Simulation summary

At the r²SCAN+rVV10 level, La4Bi2Sb (lanthanum bismuth antimonide) (#122) shows a states at the Fermi level of 0.93 per eV per atom.

At the r²SCAN level, Ti3InGa2 (P4/mmm) shows a states at the Fermi level of 0.60 per eV per atom.

At the r²SCAN level, intermetallic ScMgGa (#194) shows a states at the Fermi level of 0.60 per eV per atom.

According to r²SCAN, intermetallic Ba4Ag2Ga (#166) has a states at the Fermi level of 0.65 per eV per atom.

At the r²SCAN level, intermetallic V7Zn (#166) shows a states at the Fermi level of 0.95 per eV per atom.

According to r²SCAN, Ca2La5Si2 (calcium lanthanum silicide) (#64) has a states at the Fermi level of 0.82 per eV per atom.

At the r²SCAN level, intermetallic Ru5Ir (#8) shows a states at the Fermi level of 0.76 per eV per atom.

At the r²SCAN level, intermetallic Pd2Pt6Al (#136) shows a states at the Fermi level of 0.99 per eV per atom.

According to r²SCAN, intermetallic Mg8Zn2Al (#71) has a states at the Fermi level of 0.31 per eV per atom.

According to r²SCAN+rVV10, CsNiPaSe3 (cesium nickel protactinium selenide) (#11) has a states at the Fermi level of 0.32 per eV per atom.

At the r²SCAN level, Gd3Ni6Ga2 (Im-3m) shows a states at the Fermi level of 0.37 per eV per atom.

At the r²SCAN level, FeN2 (iron nitride) (#58) shows a states at the Fermi level of 0.22 per eV per atom.

According to r²SCAN+rVV10, intermetallic Ba4ZnGa (#123) has a states at the Fermi level of 0.63 per eV per atom.

At the r²SCAN level, Sc5SbSe5 (#12) shows a states at the Fermi level of 0.37 per eV per atom.

According to r²SCAN+rVV10, C12H16AuS8 (#1) has a states at the Fermi level of 0.13 per eV per atom.

According to r²SCAN, intermetallic Sr2Ag2Sn3 (#63) has a states at the Fermi level of 0.36 per eV per atom.

According to r²SCAN, Cr3P (chromium phosphide) (#82) has a states at the Fermi level of 0.24 per eV per atom.

At the r²SCAN level, intermetallic SrAl2Sn2 (#164) shows a states at the Fermi level of 0.13 per eV per atom.

At the r²SCAN level, Tb2Ti3Si4 (P41212) shows a states at the Fermi level of 0.61 per eV per atom.

According to r²SCAN, La4PdSn (P21/m) has a states at the Fermi level of 1.04 per eV per atom.

At the r²SCAN level, Hf2ZrCo (P4/mmm) shows a states at the Fermi level of 0.83 per eV per atom.

At the r²SCAN level, Ca3Mg2Pt3In (Amm2) shows a states at the Fermi level of 0.39 per eV per atom.

At the r²SCAN level, BaPd3P2 (barium palladium phosphide) (#12) shows a states at the Fermi level of 0.42 per eV per atom.

According to r²SCAN, intermetallic YPd15In4 (#123) has a states at the Fermi level of 0.69 per eV per atom.